Within r²SCAN+D3(BJ), monoclinic TlTeO₃F in P2₁/m, monoclinic is found to have a directional harmonic mean hole mass ⟨1/mh*⟩⁻¹ of 1.197 m_e and a highest phonon frequency at q = 0 for the cell used in the calculation of 793.4 cm⁻¹.
tetragonal MgC₂ in P4₂/mnm, tetragonal was studied in vdW-DF-cx, where its lowest Γ-point phonon frequency excluding acoustic modes (imaginary reported as negative) equals -85.13 cm⁻¹.